[r2SCAN meta-GGA] strontium calcium copper oxide SrCaCu4O6 (space group Pmm2) (remark: doubtful: it includes the strain energy of another functional's geometry): E_mix (ref. SrCu2O3 and CaCu2O3, both Pmmn) = 2.889 meV per atom
[r2SCAN meta-GGA] Rb2GeClI3 (space group Immm): hole eff. mass (directional harmonic avg.) = 0.144 m_0, polycrystalline shear modulus in the Voigt-Reuss-Hill approximation = 6.97 GPa, E_Hill = 18.31 GPa, ν (Hill average) = 0.313, vL (polycrystal) = 2.584 km s⁻¹, speed of sound (shear waves, polycrystal) = 1.348 km s⁻¹
[r2SCAN meta-GGA] TaNb2Mo3 (space group Cmmm), (010) surface, 6.9 Å film: nearest-neighbor distance averaged over all atoms = 2.732 angstrom, slab thickness between the outermost nuclei = 4.716 angstrom, min. internuclear distance = 2.692 angstrom
[r2SCAN meta-GGA] Sc2RhZn (space group Fm-3m), (110) surface, 11.5 Å film: nearest-neighbor distance averaged over all atoms = 2.733 angstrom, slab thickness between the outermost nuclei = 9.332 angstrom, min. internuclear distance = 2.587 angstrom
[PET-MAD-S 1.6+D3(BJ) (machine-learned potential)] CdAt2 (space group R-3m), sheet, 4 layers: cleavage energy Ecl = 0.28 J m⁻²
[HSE06 hybrid DFT] intermetallic Ti4NbGa3(101) surface (space group I4/mcm), d_slab = 11.2 Å: D(E) averaged from about 0.2 eV below to about 0.2 eV above EF = 0.466 states/eV per atom, spin polarization P close to the Fermi level = -4.65 %, highest spin moment of any atom = 1.223 Bohr magnetons
[DFT-LDA] magnesium zinc telluride MgZn2Te3 (space group Cc), (010) facet, d_slab = 6.6 Å: E_vac − E_VBM = 5.44 eV
[DFT (PBEsol)] intermetallic AgCu8 (space group C2/m): D(E) averaged from about 0.4 eV below to about 0.4 eV above EF = 0.297 states/eV per atom
[WC] intermetallic Sc5HfZn6(010) surface (space group Cmmm), d_slab = 7.0 Å: D(E) averaged from about 0.2 eV below to about 0.2 eV above EF = 1.105 states/eV per atom
[HSE03] indium aluminum antimonide In3AlSb4 (space group P3m1), (11-20) facet, d_slab = 11.3 Å: calculated smallest valence-to-conduction band gap at the same k-point = 1.347 eV
[DFT-LDA] PdSe6I2, arsenic-for-selenium substitution (AsSe) (site 2 of 3) in a sheet, substituted fraction x = 1/24: total spin moment ms of the cell = 1 Bohr magnetons, highest spin moment of any atom = 0.266 Bohr magnetons
[DFT (PBEsol)] intermetallic CoNi2Cu2(10-10) surface (space group P-3m1), d_slab = 8.6 Å: surface energy γ = 2.49 J m⁻²
[DFT (PBEsol)] intermetallic SrAg3Al2 (space group P6/mmm), indium-for-silver substitution (InAg), substituted fraction x = 1/18: substitution energy = 0.09 eV
[PBEsol+DMFT] B20 CoSi, molybdenum-for-cobalt substitution (MoCo), substituted fraction x = 1/16: largest persistent d-electron local moment in the paramagnet = 0.140 Bohr magnetons, maximum equal-time d-shell moment = 1.656 Bohr magnetons
[r2SCAN meta-GGA] V2AlC MAX phase (space group P63/mmc), Ti substituting for V, 1 in 16: lattice constant a = 2.890 angstrom, c-axis lattice parameter = 13.17 angstrom, average distance from the dopant site to its 3 nearest neighbors = 2.072 angstrom, volumetric strain based on volume per atom = 0.892 %
[TPSSh] barium lanthanum palladium oxide BaLa2PdO5 (space group P4/mbm), selenium-for-oxygen substitution (SeO) (6-fold site), substituted fraction x = 1/20: calculated largest energy gap near the Fermi level = 3.120 eV, calculated energy separation between the highest filled and lowest empty states = 3.120 eV
[SevenNet-l3i5 (machine-learned potential)] molybdenum cobalt germanide MoCoGe (space group Pnma), (001) facet, d_slab = 6.9 Å: surface energy γ = 1.99 J m⁻²
[PET-OMat-S (machine-learned potential)] Zn4MgSe4Te(010) surface (space group Imm2), d_slab = 8.2 Å: surface energy γ = 0.30 J m⁻²
[DFT (PBEsol)] manganese titanium sulfide Mn2TiS4 (space group Cm), (010) facet, d_slab = 4.8 Å: D(E) averaged from about 0.2 eV below to about 0.2 eV above EF = 0.555 states/eV per atom, spin polarization P close to the Fermi level = -9.21 %, highest spin moment of any atom = 2.788 Bohr magnetons
[DFT (PBEsol)] rubidium aluminum oxide RbAlO2 (space group I-42d), (110) facet, d_slab = 11.9 Å: E_vac − E_VBM = 4.74 eV
[WC] yttrium scandium aluminum carbide YSc2AlC (space group P4/mmm): D(E) averaged from about 0.4 eV below to about 0.4 eV above EF = 0.464 states/eV per atom
[OFR2] intermetallic Ca3Au9Sn2 (space group C2/m): D(E) averaged from about 0.4 eV below to about 0.4 eV above EF = 0.367 states/eV per atom
[DFT (PBEsol)] IrCs2OCl5(001) surface (space group Cmcm), d_slab = 17.3 Å: conduction band minimum below the vacuum level = 5.30 eV
[HSE06+D3] platinum selenide PtSe2 (space group R-3m), nanosheet, 2L: cleavage energy Ecl = 0.31 J m⁻²